First-principles data

1. ordered W0.5Mo0.5O2 (space group Cm, monoclinic): PBE+D3(BJ) lattice constant a 10.09 Å, lattice constant b 2.824 Å, lattice constant c 4.892 Å, density 8.296 g/cm³, mean distance to the nearest neighbour 2.035 Å, β of the conventional cell 99.32 °
2. zirconium tungsten nitride (ZrWN2) (space group P-6m2, hexagonal): PBE density 11.17 g/cm³, mean distance to the nearest neighbour 2.213 Å, lattice constant a 2.956 Å, lattice constant c 5.954 Å, mean distance from the Zr site to its 6 nearest neighbours 2.377 Å
3. magnesium cadmium zinc oxide (MgCdZn2O4) (space group Cm, monoclinic): MACE-MPA-0 (machine-learned potential) lowest optical phonon at the zone centre (negative if imaginary) 66.11 cm⁻¹
4. HfSiO4 (space group I-4m2), on the lattice of HfTiO4: PBEsol lowest optical phonon at the zone centre (negative if imaginary) -224.9 cm⁻¹
5. PtTe2, sheet, +1% biaxial strain in its plane: PBEsol (remark: doubtful) energy relative to the unstrained cell 2.432 meV/atom
6. iron gold silicide (FeAuSi2) (space group Pmn2_1, orthorhombic): r2SCAN magnetic moment 0.3 μB per atom
7. hafnium tantalum silicide (HfTa3Si4) (space group Pmm2, orthorhombic): PET-MAD-S 1.6 (machine-learned potential) (remark: doubtful: it relaxed to a cell whose proportions differ from the given one's by over 8%) volume 16 Å³ per atom
8. cubic SrHfO3 (space group Pm-3m), at 5 GPa: PBEsol volume 13 Å³ per atom